amorphous InGaZnO4 quenched at 3 K/ps, In atom (bonded to 5 O at 2.08 to 2.18 Å), defect-free, quenched sample 8 | LAK on r2SCAN geometries (remark: such values missed their lab check, which had only other elements; a learned potential made the glass) | ¹¹⁵In NMR quadrupolar coupling parameter C_Q 215 MHz